First-principles data

Crystal	Symmetry	Case	Functional	Remark	Formation energy [eV]
Ga5BP6	P3m1	neutral Ga-on-P antisite (site 3 of 6), 36-atom cell, from the pure elements	PBEsol	doubtful	2.3
ordered In₀.₅Ga₀.₂₅Al₀.₂₅N	Pm, no. 6	neutral nitrogen vacancy (V_N) (site 3 of 4), 32-site supercell, all Δμ = 0 relative to the elemental phases	r2SCAN	-	3.0
NbWSe₄	P6̄m2, no. 187	neutral tungsten vacancy (V_W), 24-site supercell, all Δμ = 0 relative to the elemental phases	MACE-MPA-0 (machine-learned potential)	doubtful: it includes the strain energy of another functional's geometry	2.9
MoN	P6₃/mmc, no. 194	neutral molybdenum vacancy (V_Mo) (site 1 of 2), 32-atom cell, Mo-rich growth conditions	PBE+rVV10L	doubtful: it includes the strain energy of another functional's geometry	0.9
ScSb₃Se₄Te₂	Cm, no. 8	neutral hydrogen interstitial (Hᵢ), 30-site supercell, all Δμ = 0 relative to the elemental phases	r2SCAN+D3(BJ)	-	1.1
TiNbRu2	Fm-3m	neutral Ru-on-Ti antisite, 32-atom cell, from the pure elements	PET-OMAD-S (machine-learned potential)	-	1.6
InP₃	R3̄m, no. 166	neutral native phosphorus interstitial (Pᵢ), 32-atom cell, In-rich growth conditions	PBE+D3(BJ)	doubtful: it includes the strain energy of another functional's geometry	1.9
Ge7Si5	R3	neutral Si vacancy (site 5 of 5), 24-atom cell, Ge-rich	rSCAN	doubtful: it includes the strain energy of another functional's geometry	3.0
KH₃F₄	R3̄c, no. 167	neutral potassium vacancy (V_K), 32-site supercell, all Δμ = 0 relative to the elemental phases	SevenNet-l3i5 (machine-learned potential)	-	6.1
Sn2GeSiO8	Cmmm	neutral O vacancy (next to 1 Ge, 1 Si and 1 Sn), 24-atom cell, from the pure elements	PBE	doubtful: it includes the strain energy of another functional's geometry	3.5
ordered In₀.₄Ga₀.₆As	R3m, no. 160	neutral native indium interstitial (Inᵢ), 30-site supercell, all Δμ = 0 relative to the elemental phases	PET-MAD-S 1.6+D3(BJ) (machine-learned potential)	-	2.4
AlB2-type NbB2	P6/mmm	neutral B vacancy, 24-atom cell, Nb-rich	PBE	doubtful: it includes the strain energy of another functional's geometry	-0.7
In₂Al₅AsSb₆	P1, no. 1	neutral indium vacancy (V_In) (site 2 of 2), 28-site supercell, all Δμ = 0 relative to the elemental phases	LDA	doubtful: it includes the strain energy of another functional's geometry	2.7
GaAl₂As₃	P3m1, no. 156	neutral native gallium interstitial (Gaᵢ), 24-site supercell, all Δμ = 0 relative to the elemental phases	rSCAN	doubtful: it includes the strain energy of another functional's geometry	3.4
NaVO2	C2/m	neutral O vacancy, under +1.5% of biaxial strain in the (001) plane ({0001} on the underlying hexagonal axes), 36-atom cell, from the pure elements	WC	not the ground state; doubtful: it includes the strain energy of another functional's geometry	5.6
MoSSe	P3m1, no. 156	neutral selenium vacancy (V_Se) (site 3 of 4), 36-site supercell, all Δμ = 0 relative to the elemental phases	PBE+D3(BJ)	-	2.8